First-principles data

[PBEsol on HSE06 geometries] α-quartz SiO2 (P3221), Al on Si's site next to Ge on Si's site, charge 0, spin 1/2, about C1 symmetry, nucleus: O with 1 Si at 1.60 Å and 1 Al at 1.71 Å, 2.63 Å from the atom with the most spin (remark: HSE06, which gave the structure, may spread the hole too far; the sign means little, as η is near 1): electric quadrupole interaction constant eQV_zz/h of O-17 = 3.36 MHz